Simulation summary

Q: What does HISS give for a •Ge≡Si3 dangling-bond center close to the SiO2/relaxed Si0.75Ge0.25(001) interface (0.5 Å into the Si0.75Ge0.25 from interface 2, total charge 0, reaction: Ge• + H2 → Ge-H + H) (remark: one path at one site in one model; the same calculation in HSE06 missed its lab check)?
A: The forward barrier is 1.34 eV.

Q: What does PBE0-D3(BJ)//ωB97X-D3(BJ) give for the gas-phase dissociative electron attachment e⁻ + HfBr(NMe2)3 → Hf(NMe2)3⁻ + Br (remark: not checked against measurements)?
A: The thermochemical threshold energy at 0 K is 4.88 eV.

Q: What does RPBE//r2SCAN+rVV10 give for the reaction Ga(OH)2* + F* + H2O(g) → Ga(OH)3* + HF(g) at a top Ga atom (originally bonded to 3 F and 2 O) on fluorinated beta-Ga2O3(010), 11.6 F/nm² (1.37 nm² surface cell) (remark: not checked against measurements; a state may be metastable; the surface is metastable, as it has a lower form)?
A: The reaction energy of the ligand's uptake is 0.26 eV.

Q: What does TASK give for a vacant O site with 2 additional H near the a-SiO2/a-InGaZnO4 interface (model #2) (1.2 Å deep in a-InGaZnO4, measured from interface 1) (remark: one site in one model; one charge is only metastable; the glass itself may hold the carrier; the passivant doesn't stay bonded at the defect; the defect moves or rebonds away from this site; includes a wider rearrangement of the stack; an unsure charge correction; the same calculation in HSE06 missed its lab check)?
A: The transition level above valence band of amorphous InGaZnO4 (+4/+2) is 2.54 eV.

Q: What does PBE0-D3(BJ)//ωB97X-D3(BJ) give for gaseous BEt2 (name: diethylboron) (remark: not checked against measurements)?
A: The vertical ionization energy is 7.15 eV, the vertical electron affinity is -0.06 eV, the adiabatic electron affinity is 0.10 eV and the anion vertical detachment energy is 0.31 eV.

Q: What does r2SCAN+rVV10//rev-vdW-DF2 give for Ru(acac)2(CO) adsorbed on Ru(10-15) (acac: acetylacetonate) (remark: the same calculation in rev-vdW-DF2 missed its lab check)?
A: The formation energy (against Ru(s), CH4(g), H2O(g) and H2(g)) is 8.81 eV.

Q: What does r²SCAN give for a Ga atom (bonded to 4 O; 2.74 Å from the defect) at an O vacancy holding two H (charge +2; as one H on metal and a hydroxyl; the missing O was bonded to 2 In, 1 Ga and 1 Zn; nearest metals Ga at 1.9 Å, Zn at 2.1 Å, In at 2.3 Å, In at 2.5 Å and Zn at 3.3 Å) in amorphous InGaZnO4 quenched at 3 K/ps (remark: such values missed their lab check; a learned potential made the glass)?
A: The quadrupole coupling C_Q of ⁷¹Ga is 14.8 MHz and the field-gradient asymmetry η is 0.86.

Q: What does r²SCAN give for an H atom (neighbours Ga at 1.74 Å (which has 4 O), Ga at 1.81 Å (4 O); nearest O at 2.44 and 2.44 Å) at an O vacancy holding one H (charge 0; as H on metal; the missing O was bonded to 3 Ga; nearest metals Ga at 1.8 Å, Ga at 2.0 Å, Ga at 2.3 Å, In at 2.9 Å and Zn at 3.1 Å) in amorphous indium gallium zinc oxide with an atomic ratio of In:Ga:Zn = 1:4:1 (remark: a learned potential made the glass; the structure isn't a minimum in HSE06; this form is never the stable one in HSE06)?
A: The net s spin on the atom (in its PAW sphere) is 0.003 electrons.

Task: estimate the r2SCAN+rVV10 result for wurtzite GaN doped with 16.7% B on the cation sites ((0001) film, in-plane biaxial strain +3%, a single quasi-random Ga40B8N48 configuration).
Answer: mean Born effective charge of Ga (perpendicular to c) 2.66 e, mean Born effective charge of Ga (along c) 2.79 e, mean Born effective charge of B (perpendicular to c) 2.41 e, mean Born effective charge of B (along c) 2.44 e, mean Born effective charge of N (perpendicular to c) -2.62 e and mean Born effective charge of N (along c) -2.73 e

Task: estimate the RPBE at r2SCAN's lattice result for a H interstitial neighboring substitutional Si in C in Fd-3m, cubic (charge -1, C3v symmetry, local vibrational mode: the 2nd highest of 2, 2-fold degenerate).
Answer: harmonic wavenumber 1867 cm-1

Task: estimate the r2SCAN-D4//ωB97X-D3(BJ) result for the gas-phase dissociation Pd(acac)2 → Pd(acac) + acac (acac: acetylacetonato) (remark: not checked against measurements).
Answer: bond dissociation energy at 0 K 3.80 eV

Q: What does r2SCAN+rVV10 give for an individual Mo adatom on Cu(111) at +3% (tensile) in-plane biaxial strain (remark: this method missed its lab check on metal adatoms)?
A: The adsorption energy from the free atom (negative if bound) is -2.488 eV.

Task: estimate the ωB97M-V//ωB97X-D3(BJ) result for the gas-phase dissociation PH(tBu)⁺ (rearranged) → PH + tBu⁺ (remark: not checked against measurements).
Answer: dissociation energy at 0 K 2.55 eV

Task: estimate the r2SCAN+rVV10 result for the reaction N-H* + GeH4 → N-GeH3* + H2 on amorphous Si2N2O with 1.7 NH2, 3.4 OH and 3.4 NH per nm² (1.18 nm² cell) (remark: one patch of a glass that a learned potential made; the slab has a lower form).
Answer: H-H distance at the transition state (a bond that the reaction forms) 1.82 Å, Ge-N distance at the transition state (a bond that the reaction forms) 1.99 Å, N-H distance at the transition state (a bond that the reaction breaks) 1.04 Å, Ge-H distance at the transition state (a bond that the reaction breaks) 2.28 Å and lower bound on the transition state's imaginary frequency 375 cm-1

Q: What does ωB97M-V//ωB97X-D3(BJ) give for the gas-phase dissociative ionization e⁻ + GaMe(O2CH) → Ga(O2CH) + CH3⁺ + 2 e⁻ (remark: not checked against measurements)?
A: The thermochemical threshold energy at 0 K is 10.73 eV.

Task: estimate the scalar-relativistic LDA result for an isolated pair of neutral Al and Tl atoms (lowest electronic state found, relative to the separate atoms) (remark: not checked against measurements).
Answer: interaction energy (0.25 Å apart) 9860.7 eV, interaction energy (0.3 Å apart) 6330.5 eV, interaction energy (0.35 Å apart) 4269.6 eV, interaction energy (0.4 Å apart) 2982.5 eV, interaction energy (0.45 Å apart) 2128.2 eV and interaction energy (0.5 Å apart) 1545.7 eV